Computed values

Sr6ZnIn3 (P21/m); DFT (r2SCAN); mean Bader basin volume (Sr): 24.7 Å³; mean Bader basin volume (Zn): 49.3 Å³; mean Bader basin volume (In): 52.1 Å³